Calculated properties

Formula, Space group, Functional, ΔEf [eV per atom]
Li2NiH2, "I4/mmm, tetragonal", r2SCAN meta-GGA, -0.28
MgAu2O4, P2/m, r2SCAN meta-GGA, -0.84